- Sc diffusion along the coincidence interface of Rh(111) with Ti-terminated TiN(111), matched at 16:13 surface cells, rotated by 13.9°, TiN strained by -0.4% and -0.4%: RPBE (remark: the same calculation in r2SCAN missed its lab check; an idealized interface; metastable, as the host can rebuild around the defect) energy of the Sc–vacancy complex on Rh sites above the most stable Sc configuration there 1.22 eV